Relaxed structures from a DFT study of the reaction Al(CH3)2Cl* → Al(CH3)Cl* + CH3* on Al-terminated Al3Ti(110) precovered with 8.6 Br per nm²

They can include metastable forms and reference structures, such as a clean host or a free molecule. Learned potentials proposed many of the starting structures, and made any amorphous part.

A slab (Al66Br12Ti18), relaxed in rev-vdW-DF2 with the first 48 atoms held:
96
Lattice="10.842 0 0 -2.7105 12.9145 0 0 0 27.5" pbc="T T F"
Al 1.355 2.152 6
Al 4.066 2.152 6
Al 6.776 2.152 6
Al 9.487 2.152 6
Al -1.355 6.457 6
Al 1.355 6.457 6
Al 4.066 6.457 6
Al 6.776 6.457 6
Al -1.355 10.762 6
Al 1.355 10.762 6
Al 4.066 10.762 6
Al 6.776 10.762 6
Al 0 0 7.355
Ti 2.711 0 7.355
Al 5.421 0 7.355
Ti 8.132 0 7.355
Ti 0 4.305 7.355
Al 2.71 4.305 7.355
Ti 5.421 4.305 7.355
Al 8.132 4.305 7.355
Al 0 8.61 7.355
Ti 2.711 8.61 7.355
Al 5.421 8.61 7.355
Ti 8.131 8.61 7.355
Al 1.355 2.152 8.71
Al 4.066 2.152 8.71
Al 6.776 2.152 8.71
Al 9.487 2.152 8.71
Al -1.355 6.457 8.71
Al 1.355 6.457 8.71
Al 4.066 6.457 8.71
Al 6.776 6.457 8.71
Al -1.355 10.762 8.71
Al 1.355 10.762 8.71
Al 4.066 10.762 8.71
Al 6.776 10.762 8.71
Ti 0 0 10.066
Al 2.711 0 10.066
Ti 5.421 0 10.066
Al 8.132 0 10.066
Al 0 4.305 10.066
Ti 2.71 4.305 10.066
Al 5.421 4.305 10.066
Ti 8.132 4.305 10.066
Ti 0 8.61 10.066
Al 2.711 8.61 10.066
Ti 5.421 8.61 10.066
Al 8.131 8.61 10.066
Al 4.067 2.164 11.347
Al 6.763 2.142 11.386
Al 9.478 2.174 11.383
Al 1.365 6.44 11.414
Al 4.068 6.441 11.428
Al -1.354 6.457 11.434
Al 4.053 10.742 11.422
Al -1.348 10.778 11.394
Al 6.774 10.772 11.374
Al 1.329 2.175 11.455
Al 6.774 6.446 11.453
Al 1.355 10.774 11.494
Ti 8.144 8.623 12.71
Ti 0.012 12.906 12.746
Ti 5.413 12.869 12.745
Al 8.118 4.247 12.845
Ti 5.404 4.33 12.794
Ti -0.015 4.361 12.783
Ti 2.724 8.616 12.791
Al -0.008 8.666 12.807
Al 5.439 8.758 12.837
Al 2.683 4.249 12.866
Al 2.73 12.906 12.921
Al 0.011 0.024 12.983
Al 4.001 2.082 13.913
Al 9.522 2.142 14.005
Al 6.8 2.16 14.03
Al 6.94 10.733 14.093
Al -1.23 10.768 14.096
Al 1.408 2.011 14.244
Al 1.334 6.529 14.157
Al 4.066 6.452 14.199
Al 9.426 6.621 14.231
Al 6.767 6.631 14.258
Al 4.239 10.952 14.273
Br 2.495 9.594 15.198
Br -0.064 3.756 15.488
Al 0.411 12.577 15.458
Br 5.226 3.301 15.674
Br 8.209 1.402 15.987
Br 7.992 5.376 16.042
Br 2.691 5.479 16.075
Br 5.364 7.49 16.13
Br -0.078 7.394 16.164
Br 5.877 10.838 16.319
Br -0.96 10.735 16.571
Br 1.834 1.373 16.713
Br 2.322 12.617 16.829
